* triclinic FeSc2TiO6 [P1, No. 1]: r2SCAN+U and HSE06 (remark: signs depend on the cell's orientation) piezoelectric strain coefficient (d11) -1.1 pC/N, piezoelectric strain coefficient (d12) 1.2 pC/N, piezoelectric strain coefficient (d13) -0.1 pC/N, piezoelectric strain coefficient (d14) 7.7 pC/N, piezoelectric strain coefficient (d15) -4.3 pC/N, piezoelectric strain coefficient (d16) 2.9 pC/N
* rhombohedral Sc(H2PO4)3 [R3c, No. 161]: DFT (r2SCAN) (remark: signs depend on the cell's orientation) piezoelectric strain coefficient (d15) 4.0 pC/N, piezoelectric strain coefficient (d22) -1.8 pC/N, piezoelectric strain coefficient (d31) -3.0 pC/N, piezoelectric strain coefficient (d33) 7.7 pC/N
* tetragonal Mg2CdZn2Te5 [I-4m2, No. 119]: r2SCAN+rVV10 and r2SCAN (remark: signs depend on the cell's orientation) piezoelectric strain coefficient (d15) -3.6 pC/N, piezoelectric strain coefficient (d31) -1.0 pC/N
* triclinic ZnIn3AsTe4 [P1, No. 1]: r2SCAN+rVV10 and r2SCAN (remark: signs depend on the cell's orientation) piezoelectric strain coefficient (d11) -0.1 pC/N, piezoelectric strain coefficient (d12) -1.2 pC/N, piezoelectric strain coefficient (d13) 1.7 pC/N, piezoelectric strain coefficient (d14) 2.5 pC/N, piezoelectric strain coefficient (d15) 1.3 pC/N, piezoelectric strain coefficient (d16) -0.9 pC/N
* triclinic Li3Nb4O12 [P1, No. 1]: r2SCAN and HSE06 (remark: signs depend on the cell's orientation) piezoelectric strain coefficient (d31) 1.1 pC/N, piezoelectric strain coefficient (d32) 1.8 pC/N, piezoelectric strain coefficient (d33) -9.3 pC/N, piezoelectric strain coefficient (d34) 0.2 pC/N, piezoelectric strain coefficient (d35) -5.6 pC/N, piezoelectric strain coefficient (d36) -5.0 pC/N
* CaZnOS [P63mc]: DFT (r2SCAN) (remark: signs depend on the cell's orientation) piezoelectric strain coefficient (d15) 14.9 pC/N, piezoelectric strain coefficient (d31) 5.8 pC/N, piezoelectric strain coefficient (d33) -9.0 pC/N
* cubic CrPTe [P2_13, No. 198]: r2SCAN and PBEsol+U (remark: signs depend on the cell's orientation) piezoelectric strain coefficient (d14) 0.6 pC/N
* orthorhombic ZnMnF4 [Pnc2, No. 30]: r2SCAN+U and HSE06 (remark: signs depend on the cell's orientation) piezoelectric strain coefficient (d15) -13.6 pC/N, piezoelectric strain coefficient (d24) -2.5 pC/N, piezoelectric strain coefficient (d31) -0.5 pC/N, piezoelectric strain coefficient (d32) 3.1 pC/N, piezoelectric strain coefficient (d33) -4.1 pC/N
* triclinic La3Y13O24 [P1, No. 1]: DFT (r2SCAN) (remark: signs depend on the cell's orientation) piezoelectric strain coefficient (d31) 0.1 pC/N, piezoelectric strain coefficient (d32) -0.1 pC/N, piezoelectric strain coefficient (d33) -0.6 pC/N, piezoelectric strain coefficient (d34) 0.2 pC/N, piezoelectric strain coefficient (d35) 0.1 pC/N, piezoelectric strain coefficient (d36) -0.3 pC/N
* monoclinic Ba2WO3F4 [Cc, No. 9]: DFT (r2SCAN) (remark: signs depend on the cell's orientation) piezoelectric strain coefficient (d11) 4.1 pC/N, piezoelectric strain coefficient (d12) 1.8 pC/N, piezoelectric strain coefficient (d13) -4.4 pC/N, piezoelectric strain coefficient (d15) 7.0 pC/N, piezoelectric strain coefficient (d24) 0.6 pC/N, piezoelectric strain coefficient (d26) -2.1 pC/N
* melilite-type Y2Be2GeO7: DFT (r2SCAN) (remark: signs depend on the cell's orientation) piezoelectric strain coefficient (d14) 3.0 pC/N, piezoelectric strain coefficient (d36) 1.9 pC/N
* monoclinic AgGaSeS [Cc, No. 9]: DFT (r2SCAN) (remark: signs depend on the cell's orientation) piezoelectric strain coefficient (d11) -1.9 pC/N, piezoelectric strain coefficient (d12) 1.1 pC/N, piezoelectric strain coefficient (d13) -0.2 pC/N, piezoelectric strain coefficient (d15) -11.9 pC/N, piezoelectric strain coefficient (d24) 14.9 pC/N, piezoelectric strain coefficient (d26) 7.7 pC/N